DFT results

* reaction MoCp(CO)(NO)* → MoCp(CO)* + NO* on Mo(110): rev-vdW-DF2 (remark: an earlier saddle may be higher) TS Mo···O distance (bond cleavage) 3.14 Å, modulus of the imaginary harmonic frequency of the transition structure on a rigid slab 104 cm⁻¹, net charge on the adsorbate at the saddle point (Bader partitioning) -2.13 e, ZPVE correction to the forward barrier height -0.02 eV
* elementary reaction MoO2Cl2* → MoOCl2* + O* on Si-terminated MoSi2(112) (tetragonal phase) at a preadsorbed Si coverage of 16.9 nm⁻², slab area 1.24 × 10⁻¹⁴ cm² per cell: rev-vdW-DF2 (remark: the layer has a lower arrangement that the search missed; the saddle has no imaginary mode on a rigid slab; the surface itself rearranges; counts from the reactant's rearranged layer; the top may be too high, as its layer is in a higher form than the reactant's; the saddle is mainly another motion than the bond's breaking; further bonds break past the saddle) TS Mo···O distance (bond cleavage) 2.38 Å, net charge on the adsorbate at the saddle point (Bader partitioning) -3.26 e, ZPVE correction to the forward barrier height 0.00 eV
* MoO(NH)(OH)Cl2* dissociation to MoO(NH)Cl2* + OH* on β-Mo2N(001) (Mo/N termination): rev-vdW-DF2 TS Mo···O distance (bond cleavage) 3.05 Å, modulus of the imaginary harmonic frequency of the transition structure on a rigid slab 140 cm⁻¹, net charge on the adsorbate at the saddle point (Bader partitioning) -1.74 e, ZPVE correction to the forward barrier height -0.02 eV